compound; symmetry; system; theory; remark; result
diamond cubic Si; -; F_i–Ge_Si complex, charge +1, atom: Ge with 4 Si at 2.36 to 2.40 Å, part of the defect; HSE06 ΔSCF on r2SCAN geometries; "such values missed their lab check; one k-point can split like atoms by about 0.3 eV"; Ge 2p BE shift referenced to the germanium-on-silicon defect with charge 0 0.37 eV
reaction Al(CH3)2(Cp)* → Al(CH3)2* + (Cp)* on Al-terminated γ-TiAl(110); -; -; harmonic transition-state theory on r2SCAN+rVV10//rev-vdW-DF2; "the same calculation in rev-vdW-DF2 missed its lab check on barriers; only an estimate, as no saddle converged; the slab's lower magnetic state isn't used; further bonds break past the saddle"; "decadic logarithm of the forward rate coefficient in s⁻¹ at 200 °C 8.9; decadic logarithm of the forward rate coefficient in s⁻¹ at 300 °C 9.6; decadic logarithm of the forward rate coefficient in s⁻¹ at 400 °C 10.0; log10 of the site-normalized backward rate constant in s⁻¹ at unit coverages, 300 °C 8.1; log10 of the reactive sticking coefficient at 300 °C 0.0"
a-SiO2 (1 OH : 6 Si) with a single Ru interstitial; -; charge state +2, averaged over the lowest-energy site in each cell; DFT (r2SCAN); "this method missed its lab check; the glass is a bond-switching model"; shortest interatomic distance from Ru 2.18 Å
H/O/TiN(111) with a full O layer on the next-layer N sites and an H:O ratio of 1:3, H sitting on O; -; reaction O-H* + MoCp2H2 → O-MoH2(C5H5)* + CpH (MoCp2H2 = bis(cyclopentadienyl)dihydridomolybdenum), surface cell area 0.93 nm²; RPBE//r2SCAN+rVV10; "r2SCAN+rVV10 missed its lab check on barriers; a higher saddle may lie on the way; a lower path may exist"; "activation barrier from the adsorbed state 2.81 eV; ETS relative to the separated reactants 2.86 eV"
bare Mo(110); -; reaction AlHMe2 → AlMe2* + H* (dissociative adsorption), 1.12 nm² cell; r2SCAN+rVV10; -; "transition-state Bader charge of the reacting Al atom 1.90 e; transition-state Bader charge of the reacting H atom -0.54 e"
3C-SiC; -; Al_Si defect, defects of charge -1 at 1 × 10²⁰ cm⁻³, no scattering by free electrons or holes; r2SCAN + T-matrix and Boltzmann transport; this method missed its lab check on dopants that give free carriers; "average mass-only phonon-defect scattering rate at 2 THz 0.00010 ns⁻¹; average mass-only phonon-defect scattering rate at 3 THz 0.00055 ns⁻¹; average mass-only phonon-defect scattering rate at 4 THz 0.0019 ns⁻¹; average mass-only phonon-defect scattering rate at 6 THz 0.013 ns⁻¹; average mass-only phonon-defect scattering rate at 8 THz 0.075 ns⁻¹; average mass-only phonon-defect scattering rate at 12 THz 0.39 ns⁻¹"
gaseous Mn(MeCp)(CO)2; -; name: dicarbonyl(methylcyclopentadienyl)manganese; ωB97M-V//ωB97X-D3(BJ); "not checked against measurements; a ground state's spin is unsure"; "IE_v 6.77 eV; EA (adiabatic) 1.17 eV"
amorphous In-Ga-Zn oxide (In:Ga:Zn = 3:1:2); -; O atom (bonded to 4 In at 2.08 to 2.23 Å), defect-free, quenched sample 2; LAK on r2SCAN geometries; "such values missed their lab check; a learned potential made the glass"; ¹⁷O quadrupole coupling C_Q (eQV_zz/h) 1.14 MHz
ZnF2(110) slab; -; reaction Zn(acac)* + F* → Zn vacancy + ZnF(acac)(g) at a top Zn atom (originally bonded to 5 F), 1.65 nm² supercell; ωB97M-V//r2SCAN+rVV10; not checked against measurements; ΔE_des of the etch product 3.75 eV
dangling bond of N3≡Ga• type near the SiO2 interface with both polar faces of Al0.25Ga0.75N; -; site in Al0.25Ga0.75N, distance to interface 1 = 0.5 Å, Al0.25Ga0.75N(0001) metal face next to SiO2; TASK; "one site in one model; the same calculation in HSE06 failed its lab check on Si and SiC"; effective correlation energy U_eff at charge state 0 0.99 eV
pseudomorphic Ir on Rh(110); -; -; r2SCAN+rVV10; "this method missed its lab check on wetting; the slab's magnetism may be an artefact"; "incremental formation energy per atom of layer 1 vs. unstrained bulk metal (negative values indicate wetting) 0.35 eV; differential formation energy per atom of monolayer 2 (reference: unstrained bulk metal) -0.08 eV; differential formation energy per atom of monolayer 3 (reference: unstrained bulk metal) 0.09 eV; γ(1 ML/substrate) − γ(bare substrate), with μ_metal = E_bulk 0.55 J/m2; first-layer binding energy per atom with respect to isolated gas-phase atoms (positive if bound) 7.23 eV; energy per atom to bury the first monolayer beneath the top substrate layer -0.41 eV"
unsupported MgO(110) film (NaCl structure, Fm-3m, 10 cation layers); -; 2 × (NH in place of O) per 50 Å² on each face, 2×2 supercell; one-shot HSE06 on r2SCAN+rVV10 orbitals and geometries; "not checked against measurements; sensitive to the arrangement of H; the k-mesh can miss a band edge"; "ionization energy of the surface with the higher vacuum level 4.81 eV; IE (lower-E_vac face) 4.59 eV; electron affinity Eea of the termination with the higher vacuum energy 2.28 eV; electron affinity Eea of the termination with the lower vacuum energy 2.07 eV; theoretical bandgap energy (counting any surface states) 2.52 eV"
amorphous WO3 with 4.1 OH per nm² (a model of tungsten's native oxide); -; dichlorobis(cyclopentadienyl)hafnium adsorbed, 1.46 nm² cell; ωB97M-V//r2SCAN+rVV10; "not checked against measurements; one patch of a glass that a learned potential made"; molecular adsorption energy (negative if bound) -1.05 eV
polar Pca2₁ HfO2 containing Al on 6.25% of cation sites together with compensating O-site vacancies on 1.56% of O sites; -; zero stress, single Hf30Al2O63 SQS, homogeneous polarization switching via Pbcm, O ions crossing the cation planes; DFT (r2SCAN); not checked against measurements; "barrier height for polarization switching 168.6 meV per formula unit; E_reversed − E_initial (dopants fixed in place) 13.7 meV per formula unit; spontaneous polarization Ps (half the switched charge along c) 73.9 μC/cm²"
Si2N2O on (001) silicon; -; "Si atom (bonded to 4 N at 1.69 to 1.77 Å; 3.8 Å into the amorphous Si2N2O from the interface) in a stack"; r2SCAN ΔSCF on HSE06 geometries; "atoms' shifts narrowly missed their lab check; one small model of the interface; the frozen core made Si's shifts 12% too large in test molecules; includes this model's interface dipole"; Si 2p BE shift (reference: mean Si⁰ peak position inside the Si layer) 2.78 eV
Rh2Si; No. 62; V_Rh defect, Rh 4c site with nearest-neighbor Si at 2.47 Å; PBEsol + defect scattering theory; not checked against measurements; Δρ0,avg/c in the dilute limit 33.6 μΩ cm per at.%
aqueous cleavage of the Si-Cl bond of Si(OSiH3)3-Cl (a cluster model of SiO2 with leftover Cl) by HF; -; 1 M etchant, +3 explicit H2O, direct reaction, no adduct formed; ωB97M-V/SMD//B3LYP-D4; this method missed its lab check; "E_elec(RC) rel. to isolated reactants -26.3 kJ mol⁻¹; electronic energy of the transition state relative to the separated reactants (Si-F forms, Si-Cl breaks and H transfer) -16.9 kJ/mol; ΔE_elec of the product complex vs. separated reactants -89.8 kJ mol⁻¹"
TS1 for Si–O cleavage by H3PO4 in the SiO2 cluster model Si(OH)3-OSi(OH)3 in aqueous solution; -; "3 further explicit waters, etchant at 1 mol/L, associative path; at this point: Si-O forms"; ωB97M-V/SMD//B3LYP-D4; -; "Wiberg bond index (WBI) for the Si-O bond to the departing group 0.70; IAO-derived charge of the silicon center 1.92 e; IAO charge on the leaving O -1.01 e; bond order (Wiberg) of the nascent Si–O bond 0.21"
carbon-bridged OSG (SiCOH) with bridging CH2:O = 1:3 (model Si32C16O48H32); -; one H2O molecule, guest stationary in the most stable position of one cell, its centre 2.22 Å from the nearest atom of the empty glass, nearest guest–host pair H–O at 1.92 Å; r2SCAN+rVV10; the glass is a bond-switching model; "molecular Bader charge -0.01 e; greatest distance between bonded atoms of the molecule 0.973 Å; displacement of the most displaced atom of the amorphous host 0.11 Å; strain energy of the glass network 0.04 eV"
[WO4]²⁻(aq) + C6H6O2(aq) ⇌ [WO3(C6H4O2)(H2O)]²⁻(aq); -; ligand, in any protonation state: catecholate; PBE0-D3(BJ)/SMD//B3LYP-D4 with 12 explicit outer waters; not checked against measurements, and ωB97M-V/SMD's mean absolute error on binding constants is 1.8 log units; log K at 25 °C 2.9
rupture of the silicon–silicon bond in a Si(SiH3)(OH)2-SiH3 cluster representing silicon by HO2⁻ in aqueous medium without loss of the oxygen–oxygen bond; -; 1 M etchant, 3 more waters treated explicitly, associative channel; DLPNO-CCSD(T)/CBS//B3LYP-D4 plus ωB97M-V/SMD solvation; "this method missed its lab check; the change with temperature is unreliable"; log10 of the reaction rate per bond in 1/s from the Eyring equation at 80 °C with 1 M etchant 8.0
gas-phase dissociative electron attachment e⁻ + Sn(vinyl)2 → Sn(vinyl) + C2H3⁻; -; -; ωB97M-V//ωB97X-D3(BJ); not checked against measurements; thermochemical threshold Eth(0 K) 2.10 eV
hydroxylated monoclinic HfO2(-111), with 2.3 terminal OH and 2.3 bridging OH per nm²; -; "N atom (in C4H12HfN2; bonded to 2 C and Hf) of the adsorbed product of the step O-H* + O-Hf(NMe2)3* → (O)2Hf(NMe2)2* + HNMe2 (earlier: Hf(NMe2)4 binds at O-H and loses NMe2 as HNMe2), coverage 0.76 per nm²"; r2SCAN ΔSCF on r2SCAN+rVV10 geometries; "its lab check passed, but had no case like this; the product may have lower forms"; N 1s core-electron binding energy (CEBE) from the adsorbate-free substrate's vacuum level on a scale anchored to one measured line 402.62 eV
amorphous In-Zn oxide (In:Zn = 2:1); -; "In atom (bonded to 6 O; 3.47 Å from the defect) at interstitial H (charge -1; as H on metal; nearest metals Zn at 1.6 Å, Zn at 1.7 Å, In at 3.0 Å, Zn at 3.3 Å and In at 3.4 Å)"; DFT (r2SCAN); "not checked against measurements; a learned potential made the glass; usually not the lowest form at this charge; without the cell's charged background, about 0.2 eV higher per unit of positive charge; with the core hole its sign may differ"; "In 1s binding energy shift without final-state effects, relative to the In average in the defect-free film 0.02 eV; In 1s binding energy shift without final-state effects, relative to the same atom in the absence of the defect 0.15 eV"
SiClF3(ads) on TiSi2(021) (C49 structure, Si termination, a < c < b); -; -; optB88-vdW//rev-vdW-DF2; the same calculation in rev-vdW-DF2 missed its lab check; "Ead (negative = bound) -0.32 eV; formation energy relative to HF(g), SiH4(g), HCl(g) and H2(g) -5.14 eV"
amorphous-phase Ga2O3; -; "Ga atom (bonded to 4 O; 3.51 Å from the defect) at interstitial H (charge +1; as a hydroxyl; nearest metals Ga at 2.4 Å, Ga at 2.5 Å, Ga at 2.8 Å, Ga at 3.3 Å and Ga at 3.3 Å)"; LAK on r2SCAN geometries; "such values missed their lab check; a learned potential made the glass; includes a lasting rearrangement of the glass"; ⁷¹Ga quadrupolar coupling constant C_Q -18.6 MHz
asymmetric Σ3 [1-10] tilt boundary joining the (22-1) and (001) planes of two body-centred cubic niobium grains; -; -; DFT (r2SCAN); not checked against measurements; "W_sep referenced to bulk-cut surfaces after relaxation 4.16 J/m2; Griffith work of fracture of the perfect crystal on the boundary planes 4.90 J/m2"
a parallel bilayer of H-MoTe2 sliding from AbA BcB to AbA CaC stacking; -; at -1% biaxial strain, sites lettered from the bottom, anions in capitals; rev-vdW-DF2; "the same calculation in r2SCAN+rVV10 missed its lab check; sensitive to the choice of valence shells"; FK-model width of a shear domain boundary 3.44 nm
amorphous InGaZnO4 of low density (5.53 g/cm³); -; "Ga atom (bonded to 5 O; 3.52 Å from the defect) at an O vacancy holding two H (charge 0; as two H on metals; the missing O was bonded to 1 Ga and 2 Zn; nearest metals Zn at 1.7 Å, Ga at 2.2 Å, Zn at 2.6 Å, Zn at 3.3 Å and Ga at 3.7 Å)"; HSE06 on r2SCAN geometries; "such values missed their lab check; a learned potential made the glass; includes a lasting rearrangement of the glass"; ⁷¹Ga quadrupolar coupling constant C_Q 16.5 MHz
α-quartz SiO2; -; Li_i defect, overall spin moment 0 μB when the defect charge is +1, 1 μB when it is 0; DFT (r2SCAN); "one charge is never the lowest (negative U); from an extrapolated curve; such barriers missed their lab check, and real ones can be far lower"; "classical activation energy for electron capture at charge +1, from the CC diagram 0.67 eV; Marcus electron-capture barrier, q = +1 0.67 eV; non-radiative hole-capture barrier by Marcus theory, starting from charge state 0 1.09 eV"
baddeleyite (ZrO2); -; C_i defect, charge +3, spin 1/2, about C1 symmetry, nucleus: O with 4 Zr at 2.10 to 2.32 Å, 2.48 Å from the atom with the most spin; r2SCAN on HSE06 geometries; this charge is never the stable one; "¹⁷O NQCC -1.24 MHz; Voronoi atomic spin population ρ 0.039 electrons"
B-doped zinc-blende AlN (2.08% of cations replaced); -; zero stress, one Al47BN48 special quasirandom structure (SQS); DFT-LDA; not checked against measurements; a 4.327 Å